crystal, symmetry, case, functional, oxygen adsorption energy predicted by a machine-learning interatomic potential on a structure optimised by the potential rather than by DFT [eV], "E_ads of OH (MLIP energy and geometry, no DFT relaxation) [eV]", "MLIP adsorption energy of O relative to that of OH (MLIP-relaxed structure, no DFT relaxation) [eV]"
ordered LiMgHg0.5Cd2.5, #38, (100) surface plane, "learned potential, on a structure that it relaxed and DFT didn't", -1.03, -1.52, 0.49